Simulation summary

## AuBiO2 (space group Cmcm)
DFT-r2SCAN results
clamped-ion permittivity ε_∞ computed with the r2SCAN functional: 6.73

## In4Sb2Se9 (space group P21/m)
DFT-r2SCAN results
clamped-ion permittivity ε_∞ computed with the r2SCAN functional: 9.59

## NaORb (space group P4/nmm)
DFT-r2SCAN results
clamped-ion permittivity ε_∞ computed with the r2SCAN functional: 3.11

## As2O3 (space group P21)
DFT-r2SCAN results
clamped-ion permittivity ε_∞ computed with the r2SCAN functional: 3.65

## HfO4Sn (space group Cmmm)
DFT-r2SCAN results
clamped-ion permittivity ε_∞ computed with the r2SCAN functional: 4.18

## zinc-blende AlP (space group F-43m)
DFT-r2SCAN results
clamped-ion permittivity ε_∞ computed with the r2SCAN functional: 7.32
measured: electronic permittivity 7.5 (sphalerite, derived from refractive index measurements)

## Ca8O16SnZn7 (space group Cm)
DFT-r2SCAN results
clamped-ion permittivity ε_∞ computed with the r2SCAN functional: 4.44

## LiO6ScSi2 clinopyroxene (space group C2/c)
DFT-r2SCAN results
clamped-ion permittivity ε_∞ computed with the r2SCAN functional: 2.99